{"formula": "MgCaZn3Te5", "sg": "Imm2", "xc": "SevenNet-l3i5 (machine-learned potential)", "G_VRH [GPa]": 12.18, "polycrystalline Young's modulus (Hill) [GPa]": 32.89, "polycrystalline Poisson's ratio ν (Hill average)": 0.351, "polycrystalline P-wave velocity [km s⁻¹]": 3.433, "polycrystalline transverse sound velocity [km s⁻¹]": 1.646, "Debye temperature derived from elastic moduli [K]": 171.5}
{"formula": "IrRuO4", "sg": "Cmmm", "case": "1 + 1 superlattice", "xc": "SevenNet-l3i5 (machine-learned potential)", "G_VRH [GPa]": 73.63, "polycrystalline Young's modulus (Hill) [GPa]": 201.5, "highest Γ-point phonon frequency of the simulation cell [1/cm]": 628.1, "polycrystalline Poisson's ratio ν (Hill average)": 0.368, "polycrystalline P-wave velocity [km s⁻¹]": 6.258, "polycrystalline transverse sound velocity [km s⁻¹]": 2.856}